{"compound": "Co substituting for Al at the Σ7 (321)[-111] symmetric tilt grain boundary in CsCl-type NiAl", "system": "1.09 solute atoms per nm²", "method": "LDA + Landauer transport", "remark": "the same calculation in r2SCAN missed its lab check on pure metals' clean boundaries; what a magnetic solute adds depends strongly on the functional; may not be converged", "spin-resolved specific resistance (spin up) [fΩ m²]": 1.39, "spin-down RA product [fΩ m²]": 1.61}